Calculated properties

Ru(0001) surface covered by a quarter monolayer of oxygen on hcp sites in a (2×2) pattern, reaction Hf(OtBu)4 → Hf(OtBu)3* + OtBu* (Hf(OtBu)4 = tetrakis(tert-butoxo)hafnium), 1.76 nm² cell, gas at 10 Pa
functional: transition-state theory on rev-vdW-DF2//r²SCAN+rVV10
remark: this method missed its lab check on sticking probabilities; includes a rearrangement of the surface; the product can fall back, so it assumes a further step that takes 1 s; the saddle covers only part of the step; the saddle may be that of another motion
log10(r_net / s⁻¹) per site at 150 °C, competing reactions neglected: 4.1
log10(r_net / s⁻¹) per site at 250 °C, competing reactions neglected: 3.7
log10(r_net / s⁻¹) per site at 350 °C, competing reactions neglected: 0.4
log10(r_net / s⁻¹) per site at 450 °C, competing reactions neglected: -2.1

bare W(110) slab, reaction Ru(tmm)(CO)3 → C7H5O3Ru* + H* (by C-H scission; Ru(tmm)(CO)3 = tricarbonyl(trimethylenemethane)ruthenium) at a full inhibitor layer of aniline (bound by aniline → C6H6N* + ½ H2; 2.7 per nm²), less one molecule per cell,, 1.48 nm² cell, gas at 10 Pa
functional: transition-state theory on r²SCAN+rVV10
remark: not checked against measurements; assumes that the H is carried off; with estimated vibrations
log10(r_net / s⁻¹) per site at 150 °C, competing reactions neglected: 4.2
log10(r_net / s⁻¹) per site at 250 °C, competing reactions neglected: 4.2
log10(r_net / s⁻¹) per site at 350 °C, competing reactions neglected: 4.1

H-passivated Si(110) with a single H bonded to every outermost Si atom, reaction Si-H* + Si3H8 → Si-SiH2(SiH3)* + SiH4, 1.25 nm² cell, gas at 10 Pa
functional: transition-state theory on ωB97M-V//r²SCAN+rVV10
remark: r2SCAN+rVV10 missed its lab check on sticking probabilities; with estimated vibrations
log10(r_net / s⁻¹) per site at 150 °C, competing reactions neglected: -28.6
log10(r_net / s⁻¹) per site at 250 °C, competing reactions neglected: -23.2
log10(r_net / s⁻¹) per site at 350 °C, competing reactions neglected: -19.6
log10(r_net / s⁻¹) per site at 450 °C, competing reactions neglected: -16.9

bare NiSi(010), in the setting Pnma, whose b is the shortest axis, reaction C4H9S* → C4H9* + S* at a full inhibitor layer of butanethiol (bound by BuSH → C4H9S* + H*; 4.4 per nm²), 1.13 nm² cell
functional: transition-state theory on optB88-vdW//r²SCAN+rVV10
remark: r2SCAN+rVV10 missed its lab check on layers' densities and losses; a lower path may exist; the loss may only thin the layer; the product can fall back, so it assumes a further step that takes 1 s; the products may lie far above their lowest places; the slab has a lower form; with estimated vibrations
log10(r_net / s⁻¹) per site at 150 °C, competing reactions neglected: 0.6
log10(r_net / s⁻¹) per site at 250 °C, competing reactions neglected: 0.5
log10(r_net / s⁻¹) per site at 350 °C, competing reactions neglected: 0.5
log10(r_net / s⁻¹) per site at 450 °C, competing reactions neglected: 0.4

Si0.5Ge0.5(100)-(2×1), with one H on each dimer atom, reaction Ge-H* + Si3H8 → Ge-SiH2(SiH3)* + SiH4, 1.22 nm² cell, gas at 10 Pa
functional: transition-state theory on HSE06-D3(BJ)//r²SCAN+rVV10
remark: r2SCAN+rVV10 missed its lab check on sticking probabilities; one random arrangement of the alloy; with estimated vibrations
log10(r_net / s⁻¹) per site at 150 °C, competing reactions neglected: -16.6
log10(r_net / s⁻¹) per site at 250 °C, competing reactions neglected: -13.5
log10(r_net / s⁻¹) per site at 350 °C, competing reactions neglected: -11.4
log10(r_net / s⁻¹) per site at 450 °C, competing reactions neglected: -9.8

bare Co(0001) slab, reaction Ru(tmm)(CO)3 → Ru(tmm)(CO)2* + CO* (Ru(tmm)(CO)3 = tricarbonyl(trimethylenemethane)ruthenium) at a full inhibitor layer of trimethoxy(propyl)silane (bound by Si(nPr)(OMe)3 → SiC6H15O3* + ½ H2; 1.4 per nm²), 1.47 nm² cell, gas at 10 Pa
functional: transition-state theory on rev-vdW-DF2//r²SCAN+rVV10
remark: not checked against measurements; from a constrained structure, not a true saddle; the inhibitors move aside, over an unknown barrier; the product can fall back, so it assumes a further step that takes 1 s; with estimated vibrations
log10(r_net / s⁻¹) per site at 350 °C, competing reactions neglected: 3.0

a-Al2O3 with a surface OH coverage of 7.2 per nm², reaction O-H* + RuO4 → O-RuO3(OH)*, 1.11 nm² cell, gas at 10 Pa
functional: transition-state theory on rev-vdW-DF2//r²SCAN+rVV10
remark: this method missed its lab check on sticking probabilities; includes a surface proton's move; one patch of a glass that a learned potential made; the product can fall back, so it assumes a further step that takes 1 s; the slab has a lower form
log10(r_net / s⁻¹) per site at 150 °C, competing reactions neglected: -12.6
log10(r_net / s⁻¹) per site at 250 °C, competing reactions neglected: -12.9
log10(r_net / s⁻¹) per site at 350 °C, competing reactions neglected: -13.0
log10(r_net / s⁻¹) per site at 450 °C, competing reactions neglected: -13.1

bare Cu(111) slab, reaction [C3H2N2]H* + HfCl4 → [C3H2N2]HfCl3* + HCl at a full inhibitor layer of imidazole (bound by imidazole → C3H3N2* + ½ H2; 6.1 per nm²), less one molecule per cell,, 1.48 nm² cell, gas at 10 Pa
functional: transition-state theory on optB88-vdW//r²SCAN+rVV10
remark: not checked against measurements; with estimated vibrations
log10(r_net / s⁻¹) per site at 150 °C, competing reactions neglected: -10.6
log10(r_net / s⁻¹) per site at 250 °C, competing reactions neglected: -8.6
log10(r_net / s⁻¹) per site at 350 °C, competing reactions neglected: -7.2

bare TiN(100), reaction RuO4 → RuO3* + O* at a full inhibitor layer of 2,2,6,6-tetramethyl-3,5-heptanedione (enol) (bound by Hthd → C11H19O2* + ½ H2; 1.7 per nm²), less one molecule per cell,, 1.78 nm² cell, gas at 10 Pa
functional: transition-state theory on rev-vdW-DF2//r²SCAN+rVV10
remark: not checked against measurements; from a constrained structure, not a true saddle; its electronic state is in doubt; other bonds change too; with estimated vibrations
log10(r_net / s⁻¹) per site at 150 °C, competing reactions neglected: 4.3
log10(r_net / s⁻¹) per site at 250 °C, competing reactions neglected: 4.3
log10(r_net / s⁻¹) per site at 350 °C, competing reactions neglected: 4.2

disordered RuO2 on Ru(0001) with an OH density of 3.8 nm⁻² (ruthenium native-oxide model), reaction O-H* + CoCp2 → O-Co(C5H5)* + CpH (CoCp2 = bis(cyclopentadienyl)cobalt), 1.57 nm² cell, gas at 10 Pa
functional: transition-state theory on optB88-vdW//r²SCAN+rVV10
remark: r2SCAN+rVV10 missed its lab check on sticking probabilities; an upper limit; crowded by its periodic images; its electronic state is in doubt; one patch of a glass that a learned potential made; the adsorbed molecule is an ion
log10(r_net / s⁻¹) per site at 150 °C, competing reactions neglected: -9.0
log10(r_net / s⁻¹) per site at 250 °C, competing reactions neglected: -4.8
log10(r_net / s⁻¹) per site at 350 °C, competing reactions neglected: -1.9
log10(r_net / s⁻¹) per site at 450 °C, competing reactions neglected: 0.1

a-Si3N4 with an areal density of 4.3 per nm² for NH2 and 4.3 per nm² for NH, reaction [C2H4S2]H* + Hf(NMe2)4 → [C2H4S2]Hf(NMe2)3* + HNMe2 (Hf(NMe2)4 = tetrakis(dimethylamido)hafnium) at a full inhibitor layer of 1,2-ethanedithiol (bound by ethanedithiol + NH2* → C2H5S2* + NH3; 3.4 per nm²), 1.16 nm² cell, gas at 10 Pa
functional: transition-state theory on rev-vdW-DF2//r²SCAN+rVV10
remark: not checked against measurements; its edge-sharing tetrahedra may be unusually reactive; one patch of a glass that a learned potential made; the reference layer relaxed to a lower form; the slab has a lower form; the top may be a constrained point on the way into the layer; with estimated vibrations
log10(r_net / s⁻¹) per site at 150 °C, competing reactions neglected: 2.8
log10(r_net / s⁻¹) per site at 250 °C, competing reactions neglected: 1.7
log10(r_net / s⁻¹) per site at 350 °C, competing reactions neglected: 1.0

bare TaN(100), cubic phase, distorted, reaction Ta(NMe2)5 → Ta(NMe2)4* + NMe2* (Ta(NMe2)5 = pentakis(dimethylamido)tantalum), 1.54 nm² cell, gas at 10 Pa
functional: transition-state theory on optB88-vdW//r²SCAN+rVV10
remark: r2SCAN+rVV10 missed its lab check on sticking probabilities; a higher saddle may lie on the way; a structure isn't fully relaxed; its electronic state is in doubt; the adsorbed molecule has a nearly broken bond; the ideal slab's distortion is peculiar to this cell; the saddle covers only part of the step; the saddle may be that of another motion
log10(r_net / s⁻¹) per site at 150 °C, competing reactions neglected: 4.1
log10(r_net / s⁻¹) per site at 250 °C, competing reactions neglected: 4.1
log10(r_net / s⁻¹) per site at 350 °C, competing reactions neglected: 4.0
log10(r_net / s⁻¹) per site at 450 °C, competing reactions neglected: 4.0

HfO2(-111) (monoclinic, hydroxylated, terminal OH 2.3/nm², bridging OH 2.3/nm²), reaction O-H* + HfCl4 → O-HfCl3* + HCl at a full inhibitor layer of (dimethylamino)trimethylsilane (bound by SiMe3(NMe2) + H* → SiC3H9* + C2H7N; 3.1 per nm²), less one molecule per cell,, 1.31 nm² cell, gas at 10 Pa
functional: transition-state theory on r²SCAN+rVV10
remark: not checked against measurements; from a constrained structure, not a true saddle; the reference layer relaxed to a lower form; with estimated vibrations
log10(r_net / s⁻¹) per site at 150 °C, competing reactions neglected: -3.0
log10(r_net / s⁻¹) per site at 250 °C, competing reactions neglected: 0.2
log10(r_net / s⁻¹) per site at 350 °C, competing reactions neglected: 2.3

rutile SnO2(110) bearing 4.7 on-top (terminal) OH and 4.7 bridging OH per square nanometre, reaction O-H* + HfCl4 → O-HfCl3* + HCl at a full inhibitor layer of (dimethylamino)trimethylsilane (bound by SiMe3(NMe2) + H* → SiC3H9* + C2H7N; 2.3 per nm²), less one molecule per cell,, 1.29 nm² cell, gas at 10 Pa
functional: transition-state theory on rev-vdW-DF2//r²SCAN+rVV10
remark: not checked against measurements; an unconfirmed saddle; sensitive to the slab's thickness; with estimated vibrations
log10(r_net / s⁻¹) per site at 150 °C, competing reactions neglected: 3.8
log10(r_net / s⁻¹) per site at 250 °C, competing reactions neglected: 4.1
log10(r_net / s⁻¹) per site at 350 °C, competing reactions neglected: 3.9

hydrogen-terminated 4H-SiC(0001) surface with one H bonded to each topmost Si, reaction Si-H* + Ru(PhEt)(Et-chd) → Si-Ru(Et-chd)(PhEt·H)* (Ru(PhEt)(Et-chd) = (1-ethyl-1,4-cyclohexadiene)(ethylbenzene)ruthenium), 0.98 nm² cell, gas at 10 Pa
functional: transition-state theory on rev-vdW-DF2//r²SCAN+rVV10
remark: this method missed its lab check on sticking probabilities; a higher saddle may lie on the way; a lower path may exist; crowded by its periodic images; on the hexagonally stacked one of this polytype's two terraces; the product can fall back, so it assumes a further step that takes 1 s; with estimated vibrations
log10(r_net / s⁻¹) per site at 150 °C, competing reactions neglected: -35.4
log10(r_net / s⁻¹) per site at 250 °C, competing reactions neglected: -31.1
log10(r_net / s⁻¹) per site at 350 °C, competing reactions neglected: -28.3
log10(r_net / s⁻¹) per site at 450 °C, competing reactions neglected: -26.2

Mo(110) with a (2×1) overlayer of 0.5 ML O in threefold hollow sites, reaction Ru(dmbd)(CO)3 → C9H9O3Ru* + H* (by C-H scission, on the surface's metal atoms; Ru(dmbd)(CO)3 = tricarbonyl(2,3-dimethylbutadiene)ruthenium), 1.12 nm² cell, gas at 10 Pa
functional: transition-state theory on optB88-vdW//r²SCAN+rVV10
remark: r2SCAN+rVV10 missed its lab check on sticking probabilities; assumes that the H is carried off; includes a rearrangement of the surface
log10(r_net / s⁻¹) per site at 150 °C, competing reactions neglected: -6.2
log10(r_net / s⁻¹) per site at 250 °C, competing reactions neglected: -2.5
log10(r_net / s⁻¹) per site at 350 °C, competing reactions neglected: -1.5
log10(r_net / s⁻¹) per site at 450 °C, competing reactions neglected: -1.7